Formula & Symmetry & Case & Functional & Remark & Substitution energy [eV] \\
\hline
CoGe2In3Sc3 & P31m & lead dopant on a germanium site (PbGe), substituted fraction x = 1/6 & r2SCAN+SOC & doubtful: it includes the strain energy of another functional's geometry & 1.10 \\